First-principles data

decomposition of chemisorbed or physisorbed CH3C to surface-bound CH2C and H on Al/Ru-terminated RuAl(110)
functional: r²SCAN+rVV10//rev-vdW-DF2
remark: the same calculation in rev-vdW-DF2 missed its lab check; the slab's lower magnetic state isn't used
energy barrier for the surface reaction from the adsorbed initial state: 0.62 eV

the reaction SiH3N(CH3)2* → SiH2N(CH3)2* + H* on Ni/Si-terminated NiSi(111) precovered with 1.9 dmap per nm², 1.54 nm² cell, dmap: 1-dimethylamino-2-propoxide
functional: harmonic transition-state theory on RPBE//rev-vdW-DF2
remark: an adsorbed state may be short-lived; the layer has a lower arrangement that the search missed; may be too fast, as any rise to the separated fragments isn't counted
log10 of the forward rate coefficient in s⁻¹ at 200 °C: 9.7
log10 of the forward rate coefficient in s⁻¹ at 300 °C: 10.2
log10 of the forward rate coefficient in s⁻¹ at 400 °C: 10.6

cubic boron arsenide, Pt incorporated on the B sublattice, at the chemical-potential limit giving the lowest formation energy, Δμ(Pt) = -1.77 eV, Δμ(B) = -0.24 eV (elemental references)
functional: r²SCAN with HSE06 band edges
remark: not checked against measurements
formation energy (charge +2, Fermi level at VBM): 4.10 eV
formation energy (charge +1, Fermi level at VBM): 3.71 eV
formation energy (charge 0, Fermi level at VBM): 4.35 eV
formation energy (charge -1, Fermi level at VBM): 5.64 eV
formation energy (charge -2, Fermi level at VBM): 7.98 eV
formation energy with the Fermi level at midgap: 4.35 eV

SiH(CH3)2-OSiH3 cluster (model of a silylated oxide or low-k film) undergoing Si-O bond scission by H3O⁺ acid hydrolysis in water, extra explicit waters: 3, etchant: 1 M, mechanism: associative
functional: PBE0-D3(BJ)/SMD//B3LYP-D4
remark: this method missed its lab check; in ωB97M-V/SMD it lies below a neighboring minimum, so is no barrier from that side; probably too high, as the hydronium must stay beside the bond
Gibbs free energy of the first transition state (Si-O bond formation and 2 H transfers) relative to the separated reactants at 25 °C: 82.8 kJ mol⁻¹
G_rel(TS2) at 25 °C (Si–O bond rupture, isolated reactants = 0): 71.8 kJ mol⁻¹

substitutional bismuth on an palladium site in a-Pd80Si20, averaged over sites
functional: RPBE on r²SCAN geometries
remark: the same calculation in r2SCAN missed its lab check; a learned potential made the glass; some hops differ from the host atom's; sites were chosen for an easy hop of the host's atom
Q − Q_self for the vacancy hop, with Pd as the self-diffusing atom (barrier difference less binding): -0.54 eV

interstitial molecular N2 in amorphous gallium zinc oxide (Ga:Zn = 1:2), mean over positions adjacent to cavities, electron chemical potential at the CBM, measured from N2 gas
functional: hybrid DFT (HSE06)
remark: a learned potential made the glass; not checked against measurements; without dispersion
formation energy in charge state 0: 0.59 eV

hydroxylated monoclinic HfO2(001), with 7.6 bridging OH per nm², C atom (bonded to 3 F and C; C-F 1.32 to 1.38 Å, C-C 1.56 Å) of intact adsorbed hexafluoroacetylacetone (enol), coverage 0.95 per nm²
functional: r²SCAN+rVV10
remark: at best metastable, as a reacted form is lower
z − z(top heavy atom of the adsorbate-free surface): 1.9 Å

a shorted capacitor of polar (Pca21) ZrO2 (001) between Ti-ended TiN(111) electrodes, 8 cation planes thick, rock-salt TiN strained to fit the film, abrupt single-domain model, polarization counted from cubic fluorite, with 1/2 O removed for each outermost cation at its top interface, polarized away from the top interface
functional: TASK on r²SCAN+rVV10 geometries
remark: not checked against measurements
internal electric field along the film normal (positive along the polarization): -1.9 MV/cm